DFT results

HSE06+BSE gives RbMgTlF$_{4}$ (I4mm) ((001) biaxial strain, ε = +2.4%) a binding energy of the lowest direct exciton of 1.045 eV, an energy of the lowest bright exciton of 4.477 eV and a refractive index at 589 nm with excitons of 1.791.